First-principles data

Crystal; Space group; Theory; Result
intermetallic NdMgCu4; F-43m; r²SCAN; "imaginary part of the interband dielectric function at 0.5 eV 77; imaginary part of the interband dielectric function at 0.75 eV 64; imaginary part of the interband dielectric function at 1 eV 44; imaginary part of the interband dielectric function at 1.25 eV 35; imaginary part of the interband dielectric function at 1.5 eV 31; imaginary part of the interband dielectric function at 2 eV 16"
BaCoAs2O8; R-3; r2SCAN+U shifted to the HSE06 gap; "refractive index in the long-wavelength limit 2.11; high-frequency dielectric constant 4.43; refractive index at 589 nm 2.25; double refraction at long wavelengths 0.030; refractive-index anisotropy at 589 nm 0.036; Abbe number Vd 7.7"
CaCuAgSi2 (calcium copper silver silicide); I-4m2; r²SCAN; "real part of the dielectric function at 633 nm 1.2; imaginary permittivity ε″ at 633 nm 7.3"
Ba2HfSe4 (barium hafnium selenide); I4/mmm; r2SCAN+rVV10; "rigidity modulus 27.4 GPa; Young's modulus E 70.5 GPa; negative ratio of transverse to axial strain 0.28; density ρ 5.93 g/cc; bulk modulus 54.5 GPa; universal anisotropy index A^U 0.71"
AlGa2CuIr2Zr3; Amm2; r²SCAN; "real part of the dielectric function at 633 nm 0.41; imaginary permittivity ε″ at 633 nm 24"
intermetallic BaRhIrGa2; P4/nmm; r²SCAN; atomic volume 20 A^3/atom
CrAsSe; Pca21; r2SCAN shifted to the HSE06 gap; "n (E ∥ a, λ = 589 nm) 4.85; refractive index n along [010] at λ = 589 nm 4.98; refractive index at 589 nm for light polarized along c 4.77"
PbMn7O12 (lead manganese oxide); Im-3; r2SCAN+U; "average volume of lead atoms by Bader partitioning 16.8 Å^3; average volume of manganese atoms by Bader partitioning 8.0 Å^3; average volume of oxygen atoms by Bader partitioning 11.2 Å^3"